Simulation summary

Compound & Case & Theory & Remark & Result \\
\hline
SiOCH model surface of methylated a-SiO2 (2.8 Si-CH3/nm², 1.4 OH/nm²) & reaction O-H* + Ru(cymene)(chd) → O-Ru(chd)(cymene·H)* (Ru(cymene)(chd) = (1,3-cyclohexadiene)(p-cymene)ruthenium), 1.45 nm² slab cell, gas phase at 10 Pa & transition-state theory on r²SCAN+rVV10 & this method missed its lab check on sticking probabilities; a lower path may exist; one patch of a glass that a learned potential made; the product can fall back, so it assumes a further step that takes 1 s; the slab may have a lower form; with estimated vibrations & log10 of the site-normalised net rate (s⁻¹) at 150 °C, parallel reactions not considered -15.2; log10 of the site-normalised net rate (s⁻¹) at 250 °C, parallel reactions not considered -15.4; log10 of the site-normalised net rate (s⁻¹) at 350 °C, parallel reactions not considered -15.6; log10 of the site-normalised net rate (s⁻¹) at 450 °C, parallel reactions not considered -15.6 \\
pristine Ru(0001) & reaction Ru(EtCp)(NC4H4) → C11H12NRu* + H* (by C-H scission; Ru(EtCp)(NC4H4) = (ethylcyclopentadienyl)(pyrrolyl)ruthenium) at a full inhibitor layer of aniline (bound by aniline → C6H6N* + ½ H2; 1.9 per nm²), 1.57 nm² slab cell, gas phase at 10 Pa & transition-state theory on optB88-vdW//r²SCAN+rVV10 & not checked against measurements; a spectator ligand has slipped on or left its metal; assumes that the H is carried off; no path to this product was searched; the inhibitors move aside, over an unknown barrier; with estimated vibrations & log10 of the site-normalised net rate (s⁻¹) at 150 °C, parallel reactions not considered 2.2; log10 of the site-normalised net rate (s⁻¹) at 250 °C, parallel reactions not considered 3.9; log10 of the site-normalised net rate (s⁻¹) at 350 °C, parallel reactions not considered 4.1 \\
amorphous Si3N4 with 4.3 NH2 and 4.3 NH per nm² & reaction Mo(MeCp)(CO)2(NO) → Mo(MeCp)(CO)(NO)* + CO (Mo(MeCp)(CO)2(NO) = dicarbonyl(methylcyclopentadienyl)(nitrosyl)molybdenum), 1.16 nm² cell, gas at 10 Pa & transition-state theory on HSE06-D3(BJ)//r²SCAN+rVV10 & r2SCAN+rVV10 missed its lab check on sticking probabilities; its edge-sharing tetrahedra may be unusually reactive; one patch of a glass that a learned potential made; the slab has a lower form & log10 of the site-normalised net rate (s⁻¹) at 150 °C, parallel reactions not considered -5.7; log10 of the site-normalised net rate (s⁻¹) at 250 °C, parallel reactions not considered -4.9; log10 of the site-normalised net rate (s⁻¹) at 350 °C, parallel reactions not considered -4.4; log10 of the site-normalised net rate (s⁻¹) at 450 °C, parallel reactions not considered -4.0 \\
amorphous HfO2 film surface with an areal OH density of 6.7/nm² & reaction O-H* + HfI4 → O-HfI3* + HI at a full inhibitor layer of acetylacetone (enol) (bound by Hacac + OH* → C5H7O2* + H2O; 3.3 per nm²), 1.19 nm² slab cell, gas phase at 10 Pa & transition-state theory on optB88-vdW//r²SCAN+rVV10 & not checked against measurements; a surface atom is drawn up, over an unknown barrier; an unconfirmed saddle; one patch of a glass that a learned potential made; with estimated vibrations & log10 of the site-normalised net rate (s⁻¹) at 150 °C, parallel reactions not considered -6.2; log10 of the site-normalised net rate (s⁻¹) at 250 °C, parallel reactions not considered -5.3; log10 of the site-normalised net rate (s⁻¹) at 350 °C, parallel reactions not considered -4.7 \\
amorphous Al2O3 film surface with an areal OH density of 7.2/nm² & reaction C2H5O* + H2 → C2H6O + H* at a full inhibitor layer of iodoethane (bound by EtI + H* → C2H5* + HI; 4.5 per nm²), 1.11 nm² slab cell, gas phase at 10 Pa & transition-state theory on rev-vdW-DF2//r²SCAN+rVV10 & r2SCAN+rVV10 missed its lab check on layers' densities and losses; a lower path may exist; one patch of a glass that a learned potential made; the slab has a lower form & log10 of the site-normalised net rate (s⁻¹) at 150 °C, parallel reactions not considered -17.6; log10 of the site-normalised net rate (s⁻¹) at 250 °C, parallel reactions not considered -13.9; log10 of the site-normalised net rate (s⁻¹) at 350 °C, parallel reactions not considered -11.3; log10 of the site-normalised net rate (s⁻¹) at 450 °C, parallel reactions not considered -9.5 \\
bare W(110) & reaction [C2H5O]* + HfCp(NMe2)3 → NMe2* + [C2H5O]Hf(C5H5)(NMe2)2 (HfCp(NMe2)3 = (cyclopentadienyl)tris(dimethylamido)hafnium) at a full inhibitor layer of ethanol (bound by EtOH → C2H5O* + ½ H2; 6.7 per nm²), 1.48 nm² cell, gas at 10 Pa & transition-state theory on r²SCAN+rVV10 & not checked against measurements; an inhibitor lifts off the surface, over an unknown barrier; from a constrained structure, not a true saddle; the final products' energy is unknown; with estimated vibrations & log10 of the site-normalised net rate (s⁻¹) at 150 °C, parallel reactions not considered -52.9; log10 of the site-normalised net rate (s⁻¹) at 250 °C, parallel reactions not considered -44.2; log10 of the site-normalised net rate (s⁻¹) at 350 °C, parallel reactions not considered -38.2 \\